Computed values

palladium nickel germanide (PdNiGe) (P4/nmm), (001) surface, t$_{film}$ = 12.4 Å
functional: PBEsol
average nearest-neighbor distance ⟨d$_{NN}$⟩: 2.415 Å
film thickness (nucleus to nucleus): 10.28 Å
shortest interatomic distance d$_{min}$: 2.352 Å

TiCrC2 (R-3m), Fe substituting for Cr, 1 in 7
functional: rev-vdW-DF2
density of states N(E) averaged over approximately E$_{F}$ ± 0.4 eV: 0.554 states/eV per atom
electron spin polarization in an energy window around E$_{F}$: -2.86 %
M$_{tot}$ per cell: 2.692 μB
maximum site-projected spin moment: 1.387 μB

(110) intermetallic NiAgCu$_{2}$ surface (P4mm), t$_{film}$ = 5.7 Å
functional: EAM (force field)
surface formation energy: 1.32 J m-2

(110) tetragonal germania surface, t$_{film}$ = 15.7 Å
functional: HSE06@PBE
VBM depth below vacuum: 9.17 eV

LaB6 (Pm-3m), (111) surface, 9.5 Å film
functional: PBEsol
surface formation energy: 1.78 J m-2

CuPt-ordered Ga2PAs (R3m), (11-20) surface, 4.0 Å film
functional: HSE06@PBE
calculated E$_{g}$ (direct): 2.608 eV
expt.: GaP0.5As0.5 (alloy, F-43m): smallest direct gap = 2.04 eV (polycrystal, 1e+17 carriers per cm³, 300 K, electroreflectance)

(0001) phenacite-type germanium nitride surface, t$_{film}$ = 6.2 Å
functional: HSE06@PBE
E$_{vac}$ − E$_{CBM}$: 4.92 eV

ScAl2BiO6 (R3)
functional: PBEsol
effective mass of electrons: 0.59 m0

LaIrGe3 (I4mm), (100) surface, 6.7 Å film
functional: r2SCAN
vacuum work function: 4.08 eV

lead tin carbide (PbSn$_{2}$C$_{3}$) (P3m1), indium-for-tin substitution (site 2 of 2), substitution level 1/8
functional: PBEsol
remark: doubtful
M$_{tot}$ per cell: 0.191 μB
maximum site-projected spin moment: 0.010 μB

yttrium scandium nitride (Y$_{2}$Sc$_{3}$N$_{5}$) (I4/mmm), (110) surface, t$_{film}$ = 7.0 Å
functional: PET-OMat-S (machine-learned potential)
surface formation energy: 0.97 J m-2

indium gallium aluminum selenide (In$_{2}$GaAlSe$_{6}$) (R3)
functional: PBE+D4+SOC
heat of formation: -0.54 eV/atom

(110) intermetallic NiAl$_{4}$ surface (I4/m), t$_{film}$ = 17.3 Å
functional: PBEsol
average nearest-neighbor distance ⟨d$_{NN}$⟩: 2.531 Å
film thickness (nucleus to nucleus): 16.25 Å
shortest interatomic distance d$_{min}$: 2.417 Å

(100) BaCdSbF surface (P4/nmm), t$_{film}$ = 9.3 Å
functional: PBE+D3(BJ)
E$_{vac}$ − E$_{CBM}$: 2.35 eV

rock-salt sodium bromide (Fm$\bar{3}$m)
functional: PBEsol
incompressibility: 22 GPa
expt.: bulk modulus = 19.47 GPa (298 K, isothermal)

cadmium zinc sulfide (CdZnS$_{2}$) (P3m1), (11$\bar{2}$0) surface, t$_{film}$ = 3.9 Å
functional: PBEsol
average nearest-neighbor distance ⟨d$_{NN}$⟩: 2.296 Å
film thickness (nucleus to nucleus): 2.542 Å
shortest interatomic distance d$_{min}$: 2.243 Å

In3Ga2P3As2 (Cm)
functional: PBE+D3(BJ)
remark: doubtful: it includes the strain energy of another functional's geometry
heat of formation: -0.23 eV/atom

lithium strontium magnesium oxide (Li$_{2}$Sr$_{2}$Mg$_{2}$O$_{5}$) (P$\bar{3}$m1)
functional: HSE06@PBE
calculated max. energy gap near E$_{F}$: 5.018 eV
calculated gap between the highest occupied and lowest unoccupied levels: 5.018 eV

intermetallic LaAlRu (Imma)
functional: PET-OMat-S (machine-learned potential)
incompressibility: 92 GPa

Zn2SeTe (P3m1), (11-20) surface, 4.1 Å film
functional: LDA
remark: doubtful: it includes the strain energy of another functional's geometry
surface formation energy: 0.42 J m-2

calcium niobium oxide (Ca$_{3}$NbO$_{4}$) (Pm$\bar{3}$m)
functional: r2SCAN
cell volume per atom: 12.7 A^3/atom

titanium niobium carbide (TiNbC$_{2}$) (R$\bar{3}$m), (11$\bar{2}$0) surface, t$_{film}$ = 7.7 Å
functional: PBEsol
vacuum work function: 3.89 eV

Ti2WVO8 (Cm)
functional: PBE
calculated energy band gap: 0.00 eV

yttrium scandium gallium nitride (YScGaN$_{3}$) (P3m1), zinc-for-gallium substitution, substitution level 1/4
functional: PBEsol
remark: doubtful: the moment doesn't fit the electron count, so bands are partly filled on this k-mesh
calculated max. energy gap near E$_{F}$: 0.786 eV
calculated gap between the highest occupied and lowest unoccupied levels: 0.000 eV